## HfxZr1−xSiO4 (x = 0.625) (I4_1/amd), random substitutional alloy
HSE results
calculated energy gap including spin-orbit interaction: 6.61 eV